Relaxed structures from a DFT study of the gas-phase ligand exchange RhCl3 + Ga(CH3)3 → Rh(CH3)Cl2 + Ga(CH3)2Cl

They can include metastable forms and fragments. Learned potentials proposed many of the starting structures.

The products' complex (3 C, 3 Cl, 1 Ga, 9 H and 1 Rh atoms, singlet), relaxed in ωB97X-D3(BJ):
17
pbc="F F F"
Rh -1.375 0.118 -0.611
Cl -1.356 -0.825 1.654
Cl -1.594 1.042 -2.639
Cl -1.281 2.511 0.68
Ga 0.038 0.89 1.294
C -1.469 -1.727 -1.373
H -1.087 -1.757 -2.402
H -0.935 -2.443 -0.732
H -2.549 -1.961 -1.376
C 1.728 1.033 2.219
H 2.235 0.058 2.232
H 1.559 1.36 3.255
H 2.37 1.771 1.716
C 0.646 0.003 -0.892
H 1.168 0.976 -0.813
H 0.755 -0.292 -1.943
H 1.147 -0.759 -0.272

An intermediate (3 C, 3 Cl, 1 Ga, 9 H and 1 Rh atoms, singlet), relaxed in ωB97X-D3(BJ):
17
pbc="F F F"
Rh -0.867 -1.569 0.055
Cl -0.91 -0.615 -1.994
Cl -0.46 -3.718 -0.599
Cl -3.072 -1.956 0.105
Ga 0.353 0.487 -0.327
C 0.862 2.309 -0.736
H -0.036 2.911 -0.94
H 1.51 2.337 -1.624
H 1.405 2.761 0.107
C 1.519 -1.092 0.16
H 2.204 -1.116 -0.703
H 2.046 -0.739 1.06
H 1.279 -2.156 0.328
C -1.313 0.362 1.065
H -2.091 0.955 0.566
H -1.796 -0.212 1.867
H -0.633 1.051 1.611
